Calculated properties

Co2 Np1 in Fd-3m, neutral vacancy on the Co sublattice (VCo), calculated in a cell of 24 atoms
functional: BEEF-vdW
electronic DOS in a window of about ±0.4 eV centered on the Fermi energy: 1.971 states/eV per atom
spin polarization P close to the Fermi level: 42.38 %
net spin magnetic moment per cell: 19.02 μB
largest atomic spin magnetic moment: 3.156 μB